Simulation summary

Ru substituting for In in In2AlP3 (I-4m2) (1 in 10) was studied in GGA-PBEsol (remark: doubtful: the moment doesn't fit the electron count, so bands are partly filled on this k-mesh), where its total magnetization of the cell equals 0.827 μB and its largest atomic spin magnetic moment equals 0.326 μB.